We ran RPBE on TaVO4 in P21/c, no. 14 and found that its average volume per atom is 11 Å³/atom.